Simulation summary

PET-MAD-S 1.6 (machine-learned potential) run on As₃GeZr₂ [P4̄m2, No. 115] finished: ΔHf = -0.9 eV/atom
N12 run on MnMoNi₆ [P6̄m2, No. 187] finished: density of states within about 0.2 eV of the Fermi energy = 0.952 states/eV per atom, spin polarization around the Fermi energy = 15.17 %, maximum spin magnetic moment on a single atom = 3.294 Bohr magnetons
HSE run on CsH₂O₈P₂Sc [P2₁/c, No. 14] (remark: doubtful) finished: direction-averaged hole mass mh (harmonic mean) = 2.748 m_0
r²SCAN run on ErP [Fm3̄m, No. 225], +1.2% biaxial strain in the (110) plane (remark: not the ground state) finished: calculated band gap = 0.0 eV
r²SCAN run on F₃NS [Pnma, No. 62] finished: direction-averaged hole mass mh (harmonic mean) = 3.516 m_0
SevenNet-0 (machine-learned potential) run on hexagonal close-packed Ni finished: bulk elastic modulus = 216 GPa [experiment: Ni (Fm-3m): bulk modulus 177.3 GPa (293 K, unmagnetised, soft)]
GGA-PBEsol run on AlCo₃Ge₂Hf₂W [Pm, No. 6], on the lattice of Ti2WCo3AlGe2 finished: calculated band gap = 0.0 eV
DFT-LDA run on FeIr2Ga [Fm-3m], at 6 GPa finished: cell volume per atom = 13 Å³ per atom
GGA-PBEsol run on Co₅Ir₂Ni₃ [P3m1, No. 156], on the lattice of Ru3Ir2Co5 finished: magnetization M = 1.1 μB per atom
GGA-PBEsol run on ScV₂ [P6/mmm, No. 191] finished: cell volume per atom = 16 Å³ per atom
HSE run on Mg₂MnSe₃ [Imm2, No. 44], at 4 GPa finished: calculated band gap = 2.8 eV
EV93 run on CdCo₆Cu₂Si₃ [Cmmm, No. 65] finished: calculated band gap = 0.0 eV
DD-PBE0 run on Rb6O2ClBr [Cmmm], on the lattice of K6O2ClBr finished: calculated band gap = 3.2 eV
HSE06+D3 run on Cl₂Ti [Fmm2, No. 42], +1% biaxial strain in the (010) plane, other dimensions held (remark: doubtful) finished: direction-averaged hole mass mh (harmonic mean) = 0.647 m_0
r2SCAN-L run on MoSi₃Ta₄ [Cmmm, No. 65], at 2 GPa finished: density of states within about 0.2 eV of the Fermi energy = 0.563 states/eV per atom
r²SCAN run on Y4Ta3NbO16 [C2] finished: cell volume per atom = 12 Å³ per atom